Formula; System; Method; Remark; ⁶⁷Zn quadrupolar coupling constant C_Q [MHz]; Asymmetry parameter η of the electric field gradient tensor
amorphous Ga-Zn-O with Ga:Zn = 1:2; Zn atom (bonded to 4 O at 1.91 to 2.06 Å), quenched structure 6, no defects; r2SCAN meta-GGA; "such values missed their lab check; a learned potential made the glass"; 22.1; 0.48